When monoclinic CaBiS2Br in C2/m ((010) biaxial strain, ε = +1%) is calculated with DFT (r2SCAN), the longest Br bond length in the first coordination shell is 2.867 Å and the out-of-plane strain ε⊥ for the (010) orientation is -0.448 %.
We ran r2SCAN+D3(BJ) on monoclinic SrOBr in C2/m (pressurized to 6 GPa) and found that its longest Br bond length in the first coordination shell is 3.069 Å and its volumetric change is -19.36 %.
We ran hybrid DFT (HSE06) on orthorhombic Li5NBr2 in Immm and found that its longest Br bond length in the first coordination shell is 2.755 Å.
We ran DFT (PBEsol) on monoclinic RbC2N2Br in C2/m ((001) biaxial strain, ε = -0.75%) and found that its longest Br bond length in the first coordination shell is 2.097 Å.
We ran DFT (r2SCAN) on orthorhombic ordered Rb0.5Li0.5Br in Immm (pressurized to 1.5 GPa) and found that its longest Br bond length in the first coordination shell is 2.514 Å and its volumetric change is -7.161 %.
When Tl2HSeBr in P21/m (+1.2% biaxial strain in the (001) plane) is calculated with DFT (r2SCAN), the longest Br bond length in the first coordination shell is 3.165 Å and the out-of-plane strain ε⊥ for the (001) orientation is -1.223 %.
When triclinic IBrCl2 in P-1 (pressurized to 4 GPa) is calculated with HSE06+D3, the longest Br bond length in the first coordination shell is 2.462 Å and the volumetric change is -24.44 %.
When Ag2SnPbBr6 in Cm (+1% biaxial strain in the (001) plane) is calculated with DFT (r2SCAN), the longest Br bond length in the first coordination shell is 3.415 Å and the out-of-plane strain ε⊥ for the (001) orientation is -1.026 %.
We ran DFT (r2SCAN) on monoclinic Ba2CN2Br2 in C2/m ((001) biaxial strain, ε = -1.5%) and found that its longest Br bond length in the first coordination shell is 4.034 Å and its out-of-plane strain ε⊥ for the (001) orientation is 2.416 %.
We ran hybrid DFT (HSE06) on monoclinic Na2TlInBr4 in P2/m (under uniaxial strain of -3% in the [100] direction) and found that its longest Br bond length in the first coordination shell is 3.338 Å and its average strain perpendicular to the loading direction is 0.969 %.